| Formula | Symmetry | Theory | Result |
|---|---|---|---|
| Ba$_{2}$ZnRuO$_{6}$ | Fm$\bar{3}$m | r²SCAN | dip position in the reflection spectrum 510 nm; reflectance at the dip 21 % |
| Sr$_{2}$ScTaS$_{6}$ | P2$_{1}$/c | r2SCAN shifted to the HSE06 gap | static refractive index n(0) 2.90; high-frequency dielectric constant ε$_{∞}$ 8.42; RI at 589 nm 3.92; static electronic birefringence 0.056; optical anisotropy Δn (589 nm) 0.138; direct-transition absorption onset at α = 1 × 10⁴ cm⁻¹ 1.79 eV |
| CePaN2Se | I4mm | r²SCAN | Pa–N nearest-neighbor distance 2.20 Å; Ce–N nearest-neighbor distance 2.37 Å; Ce–Se nearest-neighbor distance 3.35 Å |
| Li2Rh | P6/mmm | r²SCAN | DOS(E$_{F}$) 0.28 per eV per atom |
| C$_{22}$H$_{22}$CoN$_{4}$O$_{6}$ | P$\bar{1}$ | r2SCAN+rVV10 | C 2p orbital occupancy per atom 2.6; C 2p-band center vs. VBM (occupied states) -5.80 eV; O 2p orbital occupancy per atom 4.8; O 2p-band center vs. VBM (occupied states) -4.78 eV |
| GdWN$_{3}$ | P2$_{1}$/m | r²SCAN | mean Gd Bader volume 16.1 Å^3; mean W Bader volume 11.6 Å^3; mean N Bader volume 17.1 Å^3 |
| CaRhGa | P4/nmm | r²SCAN | reflectance at a wavelength of 450 nm 43 %; reflectance at a wavelength of 550 nm 53 %; reflectance at a wavelength of 633 nm 55 %; reflectance at a wavelength of 650 nm 55 % |
| Na$_{3}$Sc$_{2}$TiS$_{6}$ | C2/m | r2SCAN shifted to the HSE06 gap | calculated E$_{onset}$ − E$_{g}$ 0.17 eV; direct-transition absorption onset at α = 10 × 10⁴ cm⁻¹ 2.78 eV; 589 nm absorption coefficient due to k-conserving transitions 0.99 per μm; ideal PCE at 0.5 μm absorber thickness (direct transitions only) 18.6 % |